Computed values

[r2SCAN on r2SCAN+rVV10 geometries] clean Pt(111), reacted GaEt3 (split into C2H5Ga (on Pt) and 2 × C2H5 (on Pt)), coverage 0.94 × 10¹⁴ cm⁻² (remark: other products may be lower): electron work function (EWF) with adsorbate = 4.55 eV
[r2SCAN on r2SCAN+rVV10 geometries] clean TiN(100) surface, adsorbed product of the step MeOH → OMe* + H* (MeOH dissociates at a bond to H), coverage 0.86 × 10¹⁴ cm⁻² (remark: the program warned about the relaxation's electronic state; the product may have lower forms): electron work function (EWF) with adsorbate = 3.35 eV